Within r²SCAN+rVV10//rev-vdW-DF2, cyclo[CCHCH(O)CHCH]_ad + O_ad → cyclo[CCCH(O)CHCH]_ad + OH_ad on the (101̄1) surface of Ru (remark: not checked against measurements) is found to have a reaction energy for separately adsorbed reactants and products of 0.77 eV.

the reaction CC(O)CHC(C)O* → CC(O)CHCO* + C* on Mo(111) was studied in rev-vdW-DF2 (remark: not checked against measurements), where its reaction energy for separately adsorbed reactants and products equals -0.14 eV.

The reaction Ru(PhEt)(Et-chd·H)* + H2 → RuH(PhEt)* + Et-chd·H2 on methylated amorphous SiO2 (a model of SiOCH), with 2.8 Si-CH3 and 1.4 OH per nm², carrying the product of O-H* + Ru(PhEt)(Et-chd) → O-Ru(PhEt)(Et-chd·H)* (simulation cell cross-section 1.45 nm²) was studied in r²SCAN+rVV10 (remark: not checked against measurements; one patch of a glass that a learned potential made; the slab may have a lower form), where its adsorbed-product state energy with respect to the isolated reactants equals -1.04 eV, its energy of the separated products relative to the separated reactants equals 0.29 eV and its desorption energy of the gaseous by-product equals 1.33 eV.

The etch step (*Ge)2(*SiH)SiH + H(g) → (*Ge)(*SiH)SiH2 + *Ge• (H• breaking the Si-Ge back bond, from the Si side; Ge in place of two of the site's Si neighbours) on H-terminated Si(100)-(2×1), one H per dimer atom (1.18 nm^2 surface supercell) was studied in rev-vdW-DF2//r²SCAN+rVV10 (remark: not checked against measurements), where its reaction energy from the separated reactants to the product equals -1.29 eV.